Calculated properties

We ran HISS on MnPd3O6 in Cmmm and found that its net magnetic moment μ is 0.50 μB/atom.
When Ag1 Al4 Co4 Ru1 in P2/m is calculated with DFT (PBEsol), the net magnetic moment μ is 0.51 μB/atom.
When Zr$_3$FeO in #221 is calculated with SCAN+rVV10 (remark: not the ground state), the net magnetic moment μ is 0.43 μB/atom.
We ran BEEF-vdW on MnRh$_2$Ga in #225 (-1.5% axial strain in the [001] direction) and found that its net magnetic moment μ is 1.05 μB/atom.
We ran DFT (r2SCAN) on AgCr4NiTe8 in F-43m (remark: doubtful) and found that its net magnetic moment μ is 0.74 μB/atom.
We ran optB88-vdW on AgCuMn$_2$O$_4$ in #187 (remark: not the ground state) and found that its net magnetic moment μ is 0.99 μB/atom.
When ScTiFe$_4$ in #216 is calculated with HSE12s (remark: doubtful), the net magnetic moment μ is 1.20 μB/atom.
When FeCo$_4$ in #166 is calculated with DFT (LDA), the net magnetic moment μ is 1.74 μB/atom. In experiments on Fe0.2Co0.8 (alloy), the saturation moment per atom is 1.95 μB.
When Re$_2$CoZn in #99 is calculated with HSEsol, the net magnetic moment μ is 0.49 μB/atom.
We ran optB86b-vdW on Co$_2$PtNi$_2$ in #12 and found that its net magnetic moment μ is 0.99 μB/atom.
When Co5Li in P4/mmm is calculated with PBEsol+SOC, the net magnetic moment μ is 1.31 μB/atom.
We ran optB88-vdW on D022 VPd3 in I4/mmm (-1% biaxial strain in the (001) plane) and found that its net magnetic moment μ is 0.14 μB/atom.
When MnRu2Bi in Fm-3m is calculated with DFT (r2SCAN), the net magnetic moment μ is 1.04 μB/atom.
When TbMn$_2$Si$_2$ in #139 is calculated with DFT (r2SCAN) (remark: not the ground state; doubtful: the cell isn't fully relaxed), the net magnetic moment μ is 2.11 μB/atom. Experimentally, it has a saturation moment per atom of 1.12 μB (ThCr2Si2 type, powder, 4.2 K, at 20 kOe, Faraday method).
When Sr$_2$RuBO$_6$ in #225 is calculated with DFT (r2SCAN) (remark: not the ground state), the net magnetic moment μ is 0.30 μB/atom.
When SrCr$_2$C$_2$ in #139 (under biaxial strain of +0.5% in the (001) plane) is calculated with hybrid DFT (HSE06), the net magnetic moment μ is 0.97 μB/atom.
We ran HISS on CrRh$_2$ in #12 and found that its net magnetic moment μ is 0.57 μB/atom.
When CoNiMn2 in P4/mmm is calculated with DFT (PBEsol), the net magnetic moment μ is 2.16 μB/atom.
We ran M06-SX on Rb$_2$MnI$_4$ in #139 (under biaxial strain of -2.25% in the (001) plane) and found that its net magnetic moment μ is 0.00 μB/atom.
When ZnMnSn in #129 is calculated with DFT (r2SCAN) (remark: not the ground state), the net magnetic moment μ is 1.15 μB/atom.
When MnF$_2$Cl$_2$ in #13 (at 4.5 GPa) is calculated with rVV10, the net magnetic moment μ is 0.60 μB/atom.
We ran SCAN on MnO in #186 (lattice fixed to that of CdO) and found that its net magnetic moment μ is 2.50 μB/atom.
When GdScO$_2$ in #166 (at 8 GPa) is calculated with optB86b-vdW+U, the net magnetic moment μ is 1.75 μB/atom.
When Co9Ni2Ir in P-62m is calculated with SOGGA11, the net magnetic moment μ is 1.39 μB/atom.
We ran r²SCAN+D3(BJ) on CuF$_2$ in #64 and found that its net magnetic moment μ is 0.33 μB/atom.
We ran HSEsol on Sr$_4$Mn$_4$Sn$_3$Ge in #107 (remark: not the ground state) and found that its net magnetic moment μ is 1.61 μB/atom.
When CsFeF$_6$ in #166 is calculated with LDA+U, the net magnetic moment μ is 0.38 μB/atom.
When Mn$_3$Pt$_2$ in #123 (+2% [100] uniaxial strain, lateral dimensions fixed) is calculated with WC (remark: not the ground state; doubtful), the net magnetic moment μ is 1.82 μB/atom.
When IrCoCuAl in #216 is calculated with DFT (r2SCAN), the net magnetic moment μ is 0.36 μB/atom.
When NbCoGa2 in P4/mmm (-3% uniaxial strain along [100]) is calculated with optB86b-vdW+SOC, the net magnetic moment μ is 0.07 μB/atom.
When Sr$_3$Fe$_2$O$_5$ in #71 is calculated with hybrid DFT (HSE06), the net magnetic moment μ is 0.80 μB/atom.
We ran rVV10 on WTiS$_3$Te in #156 and found that its net magnetic moment μ is 0.02 μB/atom.